Simulation summary

Task: estimate the HSE result for NiVGe (No. 11).
Answer: DOS near EF (about ±0.2 eV) 0.386 states/eV per atom

Q: What does HSE give for the (11-20) surface of Cd3S2Te (No. 156) (4.3 Å film)?
A: The average nearest-neighbor distance is 2.514 angstrom, the geometric slab thickness excluding atomic radii is 3.162 angstrom and the minimum interatomic distance is 2.459 angstrom.

Task: estimate the LAK result for Cd2Mg2SeTe3 (No. 6).
Answer: harmonic average of the effective mass of holes over crystal directions 0.448 m₀

Task: estimate the TM result for tellurium on the arsenic site in Ga4P2AsSb (No. 17) (1 in 4) (remark: doubtful: it includes the strain energy of another functional's geometry).
Answer: substitutional energy 1.01 eV

Q: What does r2SCAN+SOC give for the (101) surface of TaMgN2 (No. 141) (11.5 Å film)?
A: The DOS near EF (about ±0.2 eV) is 0.223 states/eV per atom.

Task: estimate the HSE result for silicon on the antimony site in La3SbO3 (No. 2) (1 in 4) (remark: doubtful: it includes the strain energy of another functional's geometry).
Answer: substitutional energy 2.20 eV

Task: estimate the LAK result for CoNbTe2 (No. 156).
Answer: harmonic average of the effective mass of holes over crystal directions 1.996 m₀

Q: What does DFT-LDA give for Zn3CdS2Se2 (No. 38) (remark: doubtful: it includes the strain energy of another functional's geometry)?
A: The formation energy is -0.70 eV per atom.

Q: What does HSE give for neutral antisite magnesium on the calcium sublattice in Mg2CaAsSb (No. 156) (45-atom cell, from the pure elements) (remark: doubtful: it includes the strain energy of another functional's geometry)?
A: The formation energy E_f is 1.95 eV.

Task: estimate the MACE-MPA-0 (machine-learned potential) result for osmium on the iron site in PtFeHf4 (No. 124) (1 in 4).
Answer: substitutional energy -0.42 eV

Q: What does GGA-PBEsol give for Ti3HfN (No. 38)?
A: The formation energy is -0.79 eV per atom.

Q: What does HSE give for mercury on the gallium site (site 5 of 6) in Ga6NP3As2 (No. 6) (1 in 12)?
A: The calculated width of the largest electronic gap close to EF is 0.688 eV and the calculated energy gap between occupied and unoccupied states is 0.000 eV.

Q: What does GGA-PBEsol give for a (010) film of Ca2PbSnO6 (about 12 Å thick (on the ordered crystal's own axes), with S for the outermost O)?
A: The ionization energy is 6.57 eV.

Task: estimate the PET-OMat-S (machine-learned potential) result for La2CoAuC (P4/mmm).
Answer: incompressibility 90 GPa

Q: What does AM05 give for the (110) surface of VCrFe2 (F-43m) (8.0 Å film) (remark: doubtful)?
A: The net magnetic moment μ is 0.76 Bohr magnetons per atom.

Q: What does DFT-LDA give for Sc3Ca5 (No. 65)?
A: The calculated bandgap is 0.00 eV.

Task: estimate the GGA-PBEsol result for Cs2IrF6 (cesium hexafluoroiridate(IV)) (No. 225).
Answer: DOS near EF (about ±0.4 eV) 0.589 states/eV per atom, spin polarisation in the vicinity of the Fermi level -58.26 % and maximum spin magnetic moment on a single atom 0.554 Bohr magnetons

Q: What does OFR2 give for the (110) surface of Al8Cu3Ag2 (No. 65) (13.7 Å film)?
A: The DOS near EF (about ±0.2 eV) is 0.331 states/eV per atom.

Q: What does MS-PBEl give for the (100) surface of Ni2CoTa (No. 119) (5.4 Å film)?
A: The DOS near EF (about ±0.2 eV) is 1.230 states/eV per atom.

Q: What does RPA@PBEsol give for InVTi (No. 107) (remark: doubtful: it includes the strain energy of another functional's geometry)?
A: The mixing energy relative to V2In and Ti2In in the I4/mmm structure is 40.25 meV atom⁻¹.

Q: What does mTASK give for a (110) film of HfPd2In (about 10 Å thick, with Al for the outermost In)?
A: The DOS near EF (about ±0.2 eV) is 0.462 states/eV per atom.

Task: estimate the EAM (force field) result for PdPtCu2 (P4/mmm).
Answer: atomic volume 13.0 Å³/atom

Q: What does SG4 give for neutral antisite yttrium on the platinum sublattice in CuPt2Y (No. 123) (32-atom cell)?
A: The DOS near EF (about ±0.4 eV) is 0.299 states/eV per atom.

Q: What does GGA-PBEsol give for PdNi3Co4Fe2 (No. 1)?
A: The net magnetic moment μ is 1.39 Bohr magnetons per atom.

Task: estimate the r2SCAN+SOC result for Sn substituting for Sb in Sr2Rh5Sb4 (Fmmm) (1 in 12).
Answer: DOS near EF (about ±0.4 eV) 0.512 states/eV per atom

Task: estimate the HSEsol result for the (110) surface of ZnAgSc4 (No. 123) (9.2 Å film) (remark: doubtful: it includes the strain energy of another functional's geometry).
Answer: γ_surf 1.19 J/m^2

Q: What does SevenNet-l3i5 (machine-learned potential) give for BiAgSr (No. 216)?
A: The longitudinal sound velocity vl (polycrystalline) is 2.840 km s⁻¹, the aggregate shear-wave velocity VS is 1.271 km s⁻¹ and the Debye temperature ΘD from the average sound velocity is 135.6 K.

Q: What does r²SCAN give for tellurium on the boron site in YB6 (yttrium hexaboride) (No. 221) (1 in 24)?
A: The substitutional energy is 7.06 eV.

Task: estimate the r2SCAN+D3(BJ)-ATM result for Al3InP4 (No. 160).
Answer: calculated width of the largest electronic gap close to EF 1.485 eV and calculated energy gap between occupied and unoccupied states 1.485 eV

Task: estimate the Tersoff (force field) result for the (11-20) surface of ZnO (R3m) (4.8 Å film).
Answer: γ_surf 0.65 J/m^2

Q: What does GGA-PBEsol give for scandium on the silver site in AgInTe2 (silver indium telluride) (No. 122) (1 in 8)?
A: The substitutional energy is -0.49 eV.

Q: What does r2SCAN+D3(BJ)-ATM give for gold on the rhodium site (site 1 of 3) in Rh4La2Ge3Si (No. 115) (1 in 16)?
A: The DOS near EF (about ±0.4 eV) is 0.591 states/eV per atom.